YTi2N3 (P-3m1) was studied in r²SCAN, where its atomic volume equals 11.0 Å3/atom.
Within Boltzmann equation in r²SCAN, CuCdAlS3 (Cm) is found to have a fraction of the phonon thermal conductivity carried by interband tunneling at 300 K (r2SCAN BTE) of 1.63 %, a r2SCAN Boltzmann-transport lattice thermal conductivity anisotropy (highest/lowest direction) at 300 K of 1.42, a lattice contribution to the thermal conductivity along the least conducting axis at 300 K, calculated by solving the BTE with the r²SCAN functional of 4.84 W/(m·K), a mean relative phonon linewidth at 300 K (BTE, r2SCAN) of 3.09 % and a direction-averaged lattice contribution to the thermal conductivity at 300 K from Boltzmann transport theory at the r2SCAN level of 5.70 W/(m·K).
Within r²SCAN+D4, Sc2SiCl2 (R-3m) is found to have a net magnetization of 0.00 μ_B/atom.
Ti2Si2O7 (C2/m) was studied in r²SCAN, Reuss's bound at 300 K, where its Reuss bulk modulus K_R at 300 K (r2SCAN) equals 154.1 GPa.